First-principles data

tetragonal vanadium oxyphosphate in #135, +2% uniaxial strain along [001], other dimensions held / PBEsol / static dielectric constant κ: 12.0
Li2Lu2Pd2SnSi in R3m / PBEsol (remark: doubtful) / static dielectric constant κ: 26.4